When S transport along the Σ7 symmetric tilt grain boundary of fcc Cu (boundary plane (321), tilt axis [-111]) is calculated with r2SCAN (remark: this method missed its lab check), the segregation energy from the energetically most favorable site in bulk copper (negative if exothermic) is -1.09 eV.

When S diffusion along the coincidence interface of Cu(111) with N-terminated TiN(111) (matched at 4:3 surface cells, rotated by 30°, TiN strained by -2.4% and -2.4%) is calculated with r2SCAN (remark: this method missed its lab check; an idealized interface), the segregation energy from the energetically most favorable site in bulk copper (negative if exothermic) is -0.12 eV.